{"compound": "antiparallel bilayer of MoSe2 on WSe2 midway between AbA BaB and AbA CbC stacking", "system": "sites labeled bottom to top, uppercase for anions, layers strained to the same lattice parameter, carriers induced equally by top and bottom gates, Fermi-Dirac occupations at 300 K, frozen geometry", "method": "rev-vdW-DF2 with spin-orbit coupling", "remark": "not checked against measurements", "electronic free energy relative to AbA BaB stacking with 3×10¹³ electrons per cm² [meV per unit cell]": 26.68}